crystal  space group  system  functional  remark  result
tetragonal Mn1 Pb4 Se2 Te3  I4mm  -  HSE06 hybrid DFT  not the ground state  calculated E$_{g}$ 0.83 eV
monoclinic Ge1 Se3  P2$_{1}$/m  -1.6% (001) biaxial strain  HLE17  doubtful: the gap is so narrow that the bands may be crossed or inverted  calculated E$_{g}$^dir 0.358 eV